Calculated properties

| Compound | System | Functional | Remark | Result |
|---|---|---|---|---|
| Zn_4 supported on CH3-passivated Si(111), every top-layer Si atom capped by a single CH3 | lowest total energy among the structures sampled, no cluster-surface reaction | HSE06+D3(BJ)//r2SCAN+rVV10 | the same calculation in r2SCAN+rVV10 missed its lab check | energy per atom to break the cluster up completely into isolated adatoms on the surface 0.14 eV; energy released per atom on forming the adsorbed cluster from free gas-phase atoms (positive if exothermic) 0.34 eV; energy cost of dividing into two surface-bound clusters with 2 and 2 atoms 0.40 eV |
| 6-atom Au cluster on the β-Si3N4(10-10) surface with NH2 and NH groups at 4.5 and 4.5 per nm², respectively | lowest total energy among the structures sampled, no cluster-surface reaction | r2SCAN+rVV10 | this method missed its lab check; may include a change of the surface itself | energy per atom to break the cluster up completely into isolated adatoms on the surface 1.39 eV; detachment energy of one atom to an isolated adatom 2.09 eV |
| a 3-atom In cluster on bare cubic TaN(100), distorted | lowest form found, unreacted with the surface | PBEsol | the same calculation in r2SCAN+rVV10 missed its lab check; a soft, vacancy-free slab, unlike the real crystal | energy per atom to break the cluster up completely into isolated adatoms on the surface 0.26 eV; detachment energy of one atom to an isolated adatom 0.32 eV; energy released per atom on forming the adsorbed cluster from free gas-phase atoms (positive if exothermic) 2.69 eV |
| Zn_5 adsorbed on TMS-functionalized α-cristobalite SiO2(101) (2.4 O-TMS and 2.4 OH groups per nm²) | lowest total energy among the structures sampled, no cluster-surface reaction | r2SCAN+rVV10 | this method missed its lab check; an atom lies within the surface; includes the cost of raising sunken adatoms to the surface | energy per atom to break the cluster up completely into isolated adatoms on the surface 0.25 eV; detachment energy of one atom to an isolated adatom 0.36 eV |